Calculated properties

Compound  Symmetry  System  Theory  Remark  Result
amorphous SiO2 with 4.1 OH groups/nm²  -  O atom (in ClOP; bonded to P; accepting 2 H bonds from O) of the adsorbed product of the step O-H* + O-POCl2* → (O)2POCl* + HCl (earlier: POCl3 binds at O-H and loses Cl as HCl), areal coverage of 0.69 per square nanometer  PBEsol ΔSCF on r²SCAN+rVV10 geometries  not checked against measurements; one small patch, and a learned potential made the glass; the surface is metastable, as it has a lower form; the product may have lower forms  core-level O 1s binding-energy shift (relative to O bonded to P in gaseous POCl3) -0.24 eV
clean In0.5Ga0.5As(110) surface  -  Xe atom (no bond to the surface) of reacted XeF2 (split into Xe (with no bond to the surface), F (on Ga) and F (on As)), areal coverage of 0.69 per square nanometer  PBEsol ΔSCF on r²SCAN+rVV10 geometries  its lab check passed, but had no case like this; the alloy is an ordered stand-in; other products may be lower  core-level Xe 3d5/2 binding energy (from the vacuum level of the adsorbate-free surface, calibrated to one measured line) 675.08 eV
single interstitial W atom in a-HfO2  -  total cell charge +4, mean over cells of the lowest-energy site  r2SCAN  a learned potential made the glass  Bader charge of W 2.40 e; net spin moment 1 μB
reaction Mo(PhEt)2* → Mo(cyclo[C(CHCH3)CHCHCHCHCH])(PhEt)* + H* on Mo(321) precovered with 0.6 PhEt per nm²  -  1.67 nm² cell, PhEt: ethylbenzene  optB88-vdW//rev-vdW-DF2  the same calculation in rev-vdW-DF2 missed its lab check on clean surfaces' barriers; an adsorbate's ring lies on the surface, and has nearly left its metal  activation barrier from the adsorbed reactant 0.65 eV
initially clean Al(110) with 8.9 Br atoms added per nm²  -  recoil ejection of AlBr2 from the surface, entire AlBr2 fragment knocked perpendicularly away from the surface, initially held by 2 Al–Br bonds with its Al atom 1.16 Å lower than the highest atom, lateral cell area 0.90 nm², 0 K  r²SCAN+rVV10 on r²SCAN geometries  the same calculation in r2SCAN missed its lab check on differences between elements' cohesive energies  frozen-atom removal energy (to take neutral AlBr2 far away with every atom frozen) 3.09 eV
amorphous InGaZnO4 with 6.9 OH/nm²  -  band of the skeletal bend at OH bonded to Ga and In (mixed with the skeletal bend at C bonded to three C and N; In-O stretch of OH bonded to Ga and In; one mode per cell) at the reacting site before the step O-SiH2(NHtBu)* + H2O → O-SiH2(OH)* + tBuNH2 (earlier: SiH2(NHtBu)2 binds at O-H and loses NHtBu as tBuNH2), 1.2 nm² per periodic cell  PBEsol  not checked against measurements; one small patch, and a learned potential made the glass; less sure, as it couples to atoms that were held; rough, from few k-points  infrared intensity (per cell, summed over both in-plane directions) 14 km/mol
H-saturated 4H-SiC(000-1) (one H on each topmost C) after 2.0 H/nm² of adsorption  -  removal of one surface atom as SiH4(g), 0.98 nm² slab cell  rev-vdW-DF2//r²SCAN+rVV10  not checked against measurements; a rebuilt layer, which a real surface needn't reach; an upper bound; on the hexagonally stacked one of this polytype's two terraces  removal energy (at the easiest site found, with any ligands taken from the surface) 5.19 eV
clean Ge(100)-p(2×2) with buckled dimers  -  Co atom (bonded to 5 C and Co) of intact adsorbed dicobalt hexacarbonyl tert-butylacetylene, areal coverage of 0.78 per square nanometer  r²SCAN ΔSCF on r²SCAN+rVV10 geometries  not checked against measurements; partly dissociated, with a bond stretched by over 18%; less sure for a transition metal in a compound  core-level Co 2p3/2 binding-energy shift (relative to Co bonded to 5 C and Co in gaseous CCTBA) -1.37 eV; initial-state part of the Co 2p3/2 shift (relative to Co bonded to 5 C and Co in gaseous CCTBA) 0.23 eV; final-state (screening) part of the Co 2p3/2 shift (relative to Co bonded to 5 C and Co in gaseous CCTBA) -1.60 eV
beta-Si3N4  -  tantalum on the silicon site, defect charge of -1  r2SCAN  such values missed their lab check; the ground state's spin is unsure  initial-state Si 2p binding-energy shift from the perfect crystal (mean over 2 atoms 3.1 Å from the defect's centre) -0.92 eV; initial-state N 1s binding-energy shift from the perfect crystal (one atom 3.2 Å from the defect's centre) -0.82 eV; initial-state Si 2p binding-energy shift from the perfect crystal (one atom 3.3 Å from the defect's centre, the lower in value of 2 sorts there) -0.52 eV; initial-state Si 2p binding-energy shift from the perfect crystal (mean over 2 atoms 3.3 Å from the defect's centre, the higher in value of 2 sorts there) -0.45 eV; initial-state N 1s binding-energy shift from the perfect crystal (one atom 3.4 Å from the defect's centre) -0.29 eV; initial-state N 1s binding-energy shift from the perfect crystal (mean over 2 atoms 4.3 Å from the defect's centre) -0.84 eV
hcp Co  P63/mmc  Ga migration by the vacancy mechanism, path: the lowest for long-range travel, on Co's site, paired with a vacancy of Co  PBEsol  a rival form or path lies close; the same calculation in RPBE missed its lab check  lowest principal value of the saddle's elastic dipole less the ground state's orientation average (positive if it expands the crystal) -1.5 eV; middle principal value of the saddle's elastic dipole less the ground state's orientation average (positive if it expands the crystal) -0.6 eV; highest principal value of the saddle's elastic dipole less the ground state's orientation average (positive if it expands the crystal) 8.5 eV
amorphous phase of As2Se3  -  reaction Se-Se + HCl → Se-Cl + H-Se of one molecule with one Se-Se bond, at a single 2.36 Å bond chosen to give a low transition state, with the attacked Se bonded to 1 Se and 1 As and the departing Se bonded to 1 Se and 1 As at 99° to the bond  r²SCAN on r²SCAN+rVV10 geometries  the same calculation in r2SCAN+rVV10 missed its lab check on reaction energies; a learned potential made the glass  reaction energy (from the free gas and the empty glass, negative if favourable) 0.82 eV
reaction Mo((CH3)3CN)2(N(CH3)2)2* → Mo((CH3)3CN)2(N(CH3)2)* + N(CH3)2* on Si-terminated tetragonal MoSi2(112) precovered with 4.8 H per nm²  -  slab cell with a surface area of 1.65 nm²  RPBE//rev-vdW-DF2  -  energy of the transition state relative to the gas-phase reactant 0.64 eV; energy of the transition state less that on the clean surface, both relative to the gas 0.47 eV
ordered AlSb0.75As0.25  P-43m, No. 215  iodine on the arsenic site, alloy with ordered site occupancies  r²SCAN+rVV10  -  distance from the I atom to its nearest neighbour, Al (charge +1) 2.85 Å; displacement of the I atom from the lattice site (charge +1) 0.03 Å; distance from the I atom to its nearest neighbour, Al (charge 0) 2.84 Å; displacement of the I atom from the lattice site (charge 0) 0.05 Å
aqueous speciation reaction [Sn(H2PO4)(OH)3(H2O)2] + H3PO4 = [Sn(H2PO4)2(OH)2(H2O)2] + H2O  -  ligand, in any protonation state: phosphate  ωB97M-V/SMD//B3LYP-D4 with 12 explicit outer waters  not checked against measurements, and ωB97M-V/SMD's mean absolute error on binding constants is 2.5 log units  log10 of the equilibrium constant at 25 °C 1.7; standard Gibbs energy of reaction at 25 °C -9.9 kJ/mol
o-Hf0.5Zr0.5O2(100)/a-SiO2 heterostructure  -  added F atom (bonded to 1 Hf at 2.12 Å and 1 Zr at 2.13 Å with an angle of 123°; 0.7 Å into the orthorhombic Hf0.5Zr0.5O2 from the interface) at an O vacancy with added F (charge 0; spin moment 1 μB; 0.7 Å into the orthorhombic Hf0.5Zr0.5O2 from the interface) in a stack  PBEsol ΔSCF on HSE06 geometries  atoms' shifts narrowly missed their lab check; one small model of the interface; the alloy is an ordered stand-in; the mean of any spin-split line  core-level F 1s binding energy (from the valence band maximum of orthorhombic Hf0.5Zr0.5O2, calibrated to one measured line) 683.32 eV
the reaction Rh(CH2CHCHCH2)(Cp)* + O* → Rh(cyclo[CCHCHCHCH])(CH2CHCHCH2)* + OH* on Rh(111) precovered with 10.2 O per nm²  -  1.57 nm² cell  r²SCAN+rVV10//rev-vdW-DF2  the same calculation in rev-vdW-DF2 missed its lab check on clean surfaces' barriers; the barrier may be too high, as the path starts above the reactants' lowest state; the slab's lower magnetic state isn't used; the clean surface's cell may differ in width; it binds differently on the clean surface  energy of the transition state less that on the clean surface, both relative to the gas 2.50 eV
interstitial H in amorphous In-Ge-O with an In/Ge atomic ratio of 5/1  -  structure 6, 155 atoms per cell, EF = EC, μ = ½E(H2)  r2SCAN  a learned potential made the glass; the activation energy is too high, to judge by measurements on In-Ga-Zn oxides  lowest formation energy plus long-range migration barrier (charge +1) -0.44 eV
rutile (TiO2)  -  iridium on the titanium site, total magnetization (μB): 3 for q = +2, 2 for q = +1  r2SCAN  depends on the cell's size  mass-weighted displacement ΔQ between the charge states (+2/+1) 1.27 amu^½ Å; largest displacement of an atom between the charge states (+2/+1) 0.08 Å
tetragonal perovskite PbTiO3  -  manganese interstitial defect, chemical potentials referenced to the elemental phases  rev-vdW-DF2 with HSE06 band edges  a lower state may be missing; not checked against measurements  formation energy with Fermi level in mid gap 0.22 eV; most stable charge with Fermi level in mid gap 2 e
V_O defect in the interface region of HfO2 on Ge(001)  -  0.2 Å into the amorphous HfO2 from interface 2, the lower (001) face of Ge against HfO2, at a site bonded to 2 Ge + 1 Hf  TASK  one site in one model; one charge is only metastable; includes a wider rearrangement of the stack; the same calculation in HSE06 missed its lab check  transition level above valence band of Ge (0/-1) 1.69 eV; transition level above valence band of Ge (0/-2) 1.18 eV
regular Hf atom (as a self-trapping site) near the interface of HfO2/nitrided SiO2 on Si(001)  -  3.3 Å into the amorphous HfO2 from interface 3, the second interface of SiO2 with HfO2, at a site bonded to 5 O, Fermi level at the VBM of Si  HISS  one site in one model; not checked against measurements  formation energy from the neutral site as built (charge 0) 0.00 eV
monoclinic HfO2  -  nitrogen interstitial defect paired with niobium on the hafnium site, charge -1, spin 1/2, about C1 symmetry, nucleus: O with 3 Hf at 2.14 to 2.24 Å and 1 Nb at 2.23 Å, 2.23 Å from the atom with the most spin  r²SCAN on HSE06 geometries  this charge is never the stable one; in a test radical the isotropic part was over 25% off the all-electron value  isotropic ¹⁷O hyperfine coupling a -4.30 MHz; axial ¹⁷O hyperfine coupling b (A∥ = a + 2b) -4.23 MHz
amorphous Si2N2O with 1.7 × 10¹⁴ NH2/cm², 3.4 × 10¹⁴ OH/cm² and 3.4 × 10¹⁴ NH/cm²  -  etch step (*N)(*O)2Si(NH2) + HF(g) + HF(g) → (*N)(*O)SiF(NH2) + *OH + HF(g) (HF breaking the Si-O back bond, with a second HF as the proton's relay), Si site, starting coordination 2 O (1.63, 1.64 Å) + 2 N (1.71, 1.72 Å), rupture of the 1.63 Å bond, lateral cell area 1.18 nm²  r²SCAN+rVV10  this method missed its lab check on barriers; a better way to the gas may need less; a higher saddle may lie on the way; its edge-sharing tetrahedra may be unusually reactive; one patch of a glass that a learned potential made; one site of one small amorphous model; the surface is metastable, as it has a lower form  overall barrier (largest rise from any state to a later one, desorption included) 1.40 eV
H3PO4-induced splitting of the Si–N bond in a water-solvated silicon nitride cluster (SiF3-NHSi(OH)3)  -  extra explicit waters: 3, etchant: 1 M, mechanism: associative  ωB97M-V/C-PCM//B3LYP-D4  this method missed its lab check  Gibbs energy of the fourth transition state relative to the separated reactants (H transfer, 25 °C) -17.5 kJ/mol; Gibbs energy of the fourth intermediate relative to the separated reactants (adduct, 25 °C) -25.3 kJ/mol; Gibbs energy of the fifth transition state relative to the separated reactants (Si-N breaks, 25 °C) 0.1 kJ/mol; Gibbs energy of the product complex relative to the separated reactants (25 °C) -41.9 kJ/mol